DFT results

(100) pyrite-type SiN₂ surface / r2SCAN / ionization energy 6.1 eV
LaPtSb [F-43m] / r2SCAN / formation energy per atom -1.3 eV per atom
(001) orthorhombic ZnMoTeO₆ surface [P2₁2₁2, no. 18] / the study of adsorption in HSE06+D4 (starting from r2SCAN+rVV10's structures) / ΔE_ads of H (HSE06-D4) -0.09 eV
monoclinic CsSc₃Ta₂W₂O₁₆ [P2/c, no. 13] / HSE06 / cell volume per atom 13 Å³ per atom